DFT results

PBEsol gives TiRuWN3 (titanium ruthenium tungsten nitride) [P-6, No. 174] a density of states within about 0.2 eV of the Fermi energy of 0.443 states/eV per atom, a Voigt–Reuss–Hill shear modulus of 103.4 GPa, a Young's modulus E in the Hill approximation of 281.7 GPa, a c11 of 608.1 GPa, a c12 of 187.1 GPa and a c13 of 163.7 GPa.